## CFBr2 → CBr2 + F (gas phase)
PBE0-D3(BJ)//ωB97X-D3(BJ) results
remark: not checked against measurements
bond strength (BDE, 0 K): 4.37 eV